Simulation summary

[DFT-r2SCAN] LaTeO4F(110) surface (C2/m, #12), film thickness 11.8 Å: electron affinity = 5.22 eV
[DFT-PBEsol] HfSn2GeO8(010) surface (Immm, #71), film thickness 10.0 Å: electron affinity = 6.00 eV